SiCl2 adsorbed on bare Rh(111), coverage 1.01 per nm², intact; r²SCAN+rVV10 (remark: at best metastable, as a reacted form is lower in r2SCAN+rVV10); shortest bond from adsorbate Si to surface Rh 2.26 Å; shortest bond from adsorbate Cl to surface Rh 2.50 Å; largest change in Si-Cl bond length on adsorption 0.096 Å
Si3H8* on the Si-terminated RhSi(011) surface (MnP structure type, axes b < a < c); rev-vdW-DF2 (remark: some starts fell apart, so it may be short-lived); shortest Si–Rh bond length between adsorbate and surface 2.35 Å; shortest adsorbate-surface Si-Si bond length 2.56 Å; shortest H–Rh bond length between adsorbate and surface 1.66 Å; shortest H–Si bond length between adsorbate and surface 1.72 Å; longest Si-H bond length in the adsorbate 1.88 Å; longest Si-Si bond length in the adsorbate 2.37 Å